Task: estimate the SevenNet-l3i5 (machine-learned potential) result for rhombohedral Fe7Ni intermetallic (R-3m, rhombohedral).
Answer: formation energy 0.0 eV per atom

Task: estimate the optB88-vdW result for rhombohedral CaLa2Au intermetallic (R-3m, rhombohedral) (remark: doubtful: it includes the strain energy of another functional's geometry).
Answer: formation energy -0.3 eV per atom

Q: What does GAM give for tetragonal ordered MgInBr2.5Cl0.5 (I4/mmm, tetragonal)?
A: The formation energy is -1.1 eV per atom.

Task: estimate the HSE06 result for MgSn (Pm-3m) (remark: doubtful: it includes the strain energy of another functional's geometry).
Answer: formation energy 0.0 eV per atom

Q: What does PBEsol give for Ga3AlN2As2 (Cm)?
A: The formation energy is -0.2 eV per atom.

Q: What does HSE06 give for rhombohedral ordered ZnS0.25Se0.5Te0.25 (R3m, rhombohedral)?
A: The formation energy is -0.8 eV per atom.

Task: estimate the r²SCAN result for tetragonal Hf2MoPt intermetallic (P4/mmm, tetragonal).
Answer: formation energy -0.7 eV per atom

Q: What does PET-OMat-S+D3(BJ) (machine-learned potential) give for hexagonal sodium beryllium phosphide (NaBeP) (P63/mmc, hexagonal)?
A: The formation energy is -0.5 eV per atom.